* Ru(acac)2(CO)2 adsorbed on Ru(10-15) precovered with 5.9 Si per nm², 1.69 nm² cell, acac: acetylacetonate: optB88-vdW//rev-vdW-DF2 (remark: the same calculation in rev-vdW-DF2 missed its lab check on clean surfaces; an adsorbed state may be short-lived; the clean surface was searched harder than the layer) adsorption energy penalty vs. the clean surface (positive = weaker binding) 1.57 eV
* H2O on EtCp-precovered Mo(110) (2.3 EtCp/nm²), periodic surface cell of 1.75 square nanometres: optB88-vdW//rev-vdW-DF2 (remark: the same calculation in rev-vdW-DF2 missed its lab check on clean surfaces; the clean surface's cell may differ in width) adsorption energy penalty vs. the clean surface (positive = weaker binding) 0.36 eV
* SiHCl3 on the Si-terminated (111) facet of TiSi2 (C54 structure) after preadsorption of 3.7 N(CH3)2 per nm², periodic surface cell of 1.36 square nanometres: optB88-vdW//rev-vdW-DF2 (remark: the same calculation in rev-vdW-DF2 missed its lab check on clean surfaces; a pose with a barely broken bond is lower; an adsorbed state may be short-lived) adsorption energy penalty vs. the clean surface (positive = weaker binding) -0.05 eV
* O2 adsorbed at Ir(111) with 2.5 nm⁻² of pre-adsorbed Me-amd, 1.61 nm² cell, Me-amd: N,N'-dimethylacetamidinate: RPBE//rev-vdW-DF2 (remark: the same calculation in rev-vdW-DF2 missed its lab check on clean surfaces; an adsorbed state may be short-lived; the clean surface's cell may differ in width) adsorption energy penalty vs. the clean surface (positive = weaker binding) -0.32 eV
* Si2Cl6 at Si-terminated MoSi2(112) (tetragonal polymorph) precovered by 2.4 (CH3)3CN per nm², periodic surface cell of 1.65 square nanometres: r2SCAN+rVV10//rev-vdW-DF2 (remark: the same calculation in rev-vdW-DF2 missed its lab check on clean surfaces; the clean surface's cell may differ in width) adsorption energy penalty vs. the clean surface (positive = weaker binding) 0.07 eV
* SiHI2 adsorbed on the Si-terminated TaSi2(10-12) surface pre-covered by 7.9 Br nm⁻², periodic surface cell of 1.53 square nanometres: optB88-vdW//rev-vdW-DF2 (remark: the same calculation in rev-vdW-DF2 missed its lab check on clean surfaces; the surface itself rearranges; an adsorbed state may be short-lived; the layer has a lower arrangement that the search missed; may include a further rebuilding of the surface) adsorption energy penalty vs. the clean surface (positive = weaker binding) 1.48 eV
* atomic I adsorbed on Co/Si-terminated CoSi(100) precovered with 1.9 (EtCp) per nm², periodic surface cell of 1.56 square nanometres: r2SCAN+rVV10//rev-vdW-DF2 (remark: the same calculation in rev-vdW-DF2 missed its lab check on clean surfaces; the slab's lower magnetic state isn't used; the clean surface's cell may differ in width) adsorption energy penalty vs. the clean surface (positive = weaker binding) -0.13 eV
* CH3OH/Rh(111) with 1.3 acac nm⁻² preadsorbed, 1.57 nm² cell, acac: acetylacetonate: optB88-vdW//rev-vdW-DF2 (remark: the same calculation in rev-vdW-DF2 missed its lab check on clean surfaces; the clean surface's cell may differ in width) adsorption energy penalty vs. the clean surface (positive = weaker binding) -0.21 eV
* PtF6 adsorbed on a PtSi(011) slab (axes b < a < c), Si-terminated and precovered with 5.1 F per nm², periodic surface cell of 1.58 square nanometres: r2SCAN+rVV10//rev-vdW-DF2 (remark: the same calculation in rev-vdW-DF2 missed its lab check on clean surfaces; the surface itself rearranges; an adsorbed state may be short-lived; it may split as it lands) adsorption energy penalty vs. the clean surface (positive = weaker binding) 2.48 eV
* SiH2I adsorbed on Ni/Si-terminated NiSi(111) precovered with 0.6 iPr-dad per nm², 1.54 nm² cell, iPr-dad: 1,4-diisopropyl-1,4-diazabutadiene: r2SCAN+rVV10//rev-vdW-DF2 (remark: the same calculation in rev-vdW-DF2 missed its lab check on clean surfaces; the clean surface's cell may differ in width) adsorption energy penalty vs. the clean surface (positive = weaker binding) -0.08 eV
* Al(dmap)(CH3)2 adsorbed on Al-terminated θ-CuAl2(001) precovered with 3.3 dmap per nm², 1.83 nm² cell, dmap: 1-dimethylamino-2-propoxide: r2SCAN+rVV10//rev-vdW-DF2 (remark: the same calculation in rev-vdW-DF2 missed its lab check on clean surfaces; it binds differently on the clean surface) adsorption energy penalty vs. the clean surface (positive = weaker binding) 1.16 eV
* adsorbed HI on the Si-terminated (10-12) surface of NbSi2 at a preadsorbed Si coverage of 9.8 atoms nm⁻², periodic surface cell of 1.53 square nanometres: optB88-vdW//rev-vdW-DF2 (remark: the same calculation in rev-vdW-DF2 missed its lab check on clean surfaces; an adsorbed state may be short-lived; it binds differently on the clean surface) adsorption energy penalty vs. the clean surface (positive = weaker binding) -0.01 eV
* SiH2Cl adsorbed on Si-terminated MnP-type RhSi(011) (axes b < a < c) precovered with 12.6 Si per nm², 1.58 nm² cell: rev-vdW-DF2 (remark: this method missed its lab check on clean surfaces; an adsorbed state may be short-lived; the search may have missed a lower arrangement of the layer) adsorption energy penalty vs. the clean surface (positive = weaker binding) 0.65 eV
* Ni(CH2CHCH2) on δ-Ni2Si(100) in the b < a < c setting, Ni-terminated, precovered with SiCl (8.6 nm⁻²), periodic surface cell of 1.05 square nanometres: r2SCAN+rVV10//rev-vdW-DF2 (remark: the same calculation in rev-vdW-DF2 missed its lab check on clean surfaces; the layer rearranges into a lower form than its reference; it binds differently on the clean surface) adsorption energy penalty vs. the clean surface (positive = weaker binding) 2.03 eV
* SiH3SiH2SiH2 adsorbed on the Si-terminated Mo3Si(110) surface pre-covered by 7.4 Br nm⁻², periodic surface cell of 1.35 square nanometres: optB88-vdW//rev-vdW-DF2 (remark: the same calculation in rev-vdW-DF2 missed its lab check on clean surfaces; an adsorbate has partly split) adsorption energy penalty vs. the clean surface (positive = weaker binding) 1.86 eV
* Al(CH3)2Cl on the Al-precovered (16.4 atoms nm⁻²), Al/Sc-terminated Al3Sc(111) surface, periodic surface cell of 1.16 square nanometres: r2SCAN+rVV10//rev-vdW-DF2 (remark: the same calculation in rev-vdW-DF2 missed its lab check on clean surfaces; the surface itself rearranges; an adsorbed state may be short-lived; it binds differently on the clean surface) adsorption energy penalty vs. the clean surface (positive = weaker binding) 0.12 eV